HSE06 hybrid DFT gives CaBi2O6 (P-31m, #162) (-0.5% equibiaxial strain in (10-10)) a volume of 15 Å³ per atom. r2SCAN meta-GGA gives Hf6AlGaN2 (Amm2, #38) a volume of 16 Å³ per atom. OFR2 gives HfScIr2 (Fm-3m, #225) a volume of 17 Å³ per atom. PET-OMat-S (machine-learned potential) predicts that W3CrO12 (Cm, #8) (10 GPa) has a volume of 13 Å³ per atom.